| Compound | Case | Method | Remark | Result |
|---|---|---|---|---|
| adsorbate-free Cu (111) facet | C atom (in C4O4W; bonded to O and W; one of 2 alike) of the adsorbed product of the step W(CO)5* → W(CO)4* + CO* (earlier: W(CO)6 dissociates at its bond to CO), coverage 1.14 per nm² | RPBE ΔSCF on r2SCAN+rVV10 geometries | its lab check passed, but had no case like this; the product may have lower forms | C 1s binding energy (referenced to the Fermi level, calibrated to one measured line) 285.33 eV |
| Cp adsorbed on Si-terminated TaSi2(10-12) precovered with 15.7 Si per nm² | 1.53 nm² cell | rev-vdW-DF2 | the layer has a lower arrangement that the search missed; the layer is metastable | d$_{min}$(C–Si), adsorbate C to surface Si 1.95 Å; maximum C–C bond distance in the adsorbate 1.58 Å |